With DD-RSH-CAM, we obtain for an Ag(In) center in cubic In3AlAs4 in P-43m (atomically ordered alloy) a shortest Ag–As bond length, q = 0 of 2.56 Å, an off-center displacement of Ag (charge state 0) of 0.03 Å, a shortest Ag–As bond length, q = -1 of 2.57 Å, an off-center displacement of Ag (charge state -1) of 0.01 Å, a shortest Ag–As bond length, q = -2 of 2.56 Å and an off-center displacement of Ag (charge state -2) of 0.02 Å.